cadmium mercury telluride CdHg5Te6 [No. 157] / optB86b-vdW (remark: doubtful: it includes the strain energy of another functional's geometry) / mixing energy relative to CdTe and HgTe in the P63mc structure 2.012 meV atom⁻¹